Simulation summary

The (001) surface of YZn3 in Pnma (14.9 Å film) was studied in DFT (PBEsol), where its surface formation energy equals 1.3 J/m^2. The (001) surface plane of WTaAs₃ in C2/m, monoclinic (8.0 Å thick layer) was studied in r2SCAN+SOC, where its workfunction equals 4.6 eV.